DFT results

At the r²SCAN ΔSCF level, interstitial hydrogen next to a beryllium dopant on a gallium site in monoclinic Ga2O3 (charge 0, on the Ga site with 4 O at 1.84 to 1.87 Å, atom: Be with 4 O at 1.60 to 1.94 Å, part of the defect) (remark: such values missed their lab check, which had only other elements; functionals differ on Be's initial-state shifts) shows an initial-state term of ΔE_B(Be 1s) (reference: Be on the Ga site, defect charge -1) of 0.53 eV and a final-state relaxation contribution to the Be 1s BE shift (reference: Be on the Ga sublattice at charge -1) of 0.09 eV.

At the r²SCAN ΔSCF level, a substitutional magnesium impurity next to a substitutional beryllium impurity in cubic diamond (C) (charge -2, atom: Be with 6 C at 1.61 to 1.95 Å and 1 Mg at 1.92 Å, part of the defect) (remark: such values missed their lab check, which had only other elements; one k-point can split like atoms by about 0.3 eV; functionals differ on Be's initial-state shifts) shows an initial-state term of ΔE_B(Be 1s) (reference: Be on the C site, defect charge -2) of 4.22 eV and a final-state relaxation contribution to the Be 1s BE shift (reference: Be on the C sublattice at charge -2) of 0.10 eV.